First-principles data

Lu(BF4)F2 (P-4, No. 81) | r2SCAN meta-GGA | E_form: -3.7 eV atom⁻¹